Calculated properties

compound & space group & method & peak thermoelectric power factor for hole doping [μW/(cm K²)] \\
\hline
Al2TeS2 & I4_1md & a model fitted to full electron-phonon transport (PBEsol, on bands fitted to HSE06's, with spin-orbit coupling) & 5 \\